Simulation summary

Within DFT-r2SCAN, Ta₄Ge (space group R3̄m, rhombohedral) is found to have a magnetic moment per atom of 0.00 μB per atom. In₄Ga₃P₃Se₆(120) (space group F222, orthorhombic) was studied in r²SCAN+rVV10, where its surface energy σ equals 0.65 J/m^2. SrCoPd (space group Imma, orthorhombic) was studied in DFT-r2SCAN, where its largest atomic magnetic moment equals 1.93 μB, its μ_0M equals 0.34 T, its abs(P(E_F)) equals 27 % and its energy of the lowest non-ferromagnetic order relative to the ferromagnetic state equals 14 meV per magnetic atom. HfTi₂Se₄ (space group Pnnm, orthorhombic) was studied in r²SCAN+rVV10, where its bulk modulus B_0 equals 91 GPa. LuIrO4 (space group P21/c) was studied in DFT-r2SCAN, where its formation energy per atom equals -2.02 eV atom⁻¹. Within r²SCAN+rVV10, Sc₂SnTe₅ (space group Cm, monoclinic) is found to have a magnetic moment per atom of 0.00 μB per atom. Within the RPA on formation and cohesion (on r²SCAN's orbitals), cristobalite-type BAsO₄ (remark: from grey As) is found to have an ACFDT-RPA formation energy of -1.91 eV atom⁻¹. Within DFT-r2SCAN, Ag₂TaSbO₆(111̄) (space group C2/m, monoclinic) is found to have a surface energy σ of 0.85 J/m^2. Within DFT-r2SCAN, Fe₂CuGe (space group P6₃/mmc, hexagonal) is found to have a formation energy per atom of 0.22 eV atom⁻¹. Within DFT-r2SCAN, Zn₂Co₃AlS₈(211) (space group P4̄3m, cubic) (without spin polarization) (remark: perhaps lowered by a distortion) is found to have a surface energy σ of 1.08 J/m^2. GeSi₂Te₅ (space group P2₁/c, monoclinic) was studied in HSE06+D3, where its formation energy per atom equals -0.04 eV atom⁻¹. Within DFT-r2SCAN, the (010) surface of TcRu3 (space group Pmm2) is found to have a surface energy σ of 2.79 J/m^2.